Simulation summary

A Ga atom (bonded to 4 O; 2.72 Å from the defect) at an O vacancy holding one H (charge -1; as H on metal; the missing O was bonded to 2 In and 1 Zn; nearest metals In at 2.1 Å, In at 2.1 Å, Zn at 2.2 Å, Zn at 2.7 Å and Zn at 3.6 Å) in amorphous InGaZnO4 of low density (4.75 g/cm³) was studied in r2SCAN meta-GGA (remark: such values missed their lab check; a learned potential made the glass; metals trap two of the electrons, and in HSE06 such forms are almost never as stable as charge +1), where its C_Q (e²qQ/h) of ⁷¹Ga equals 14.9 MHz and its asymmetry parameter of the nuclear quadrupole interaction equals 0.57.